Co1 Ni1 Ru1 W1 (space group Pmmm, #47) by OFR2 → net magnetization 0.21 μB per atom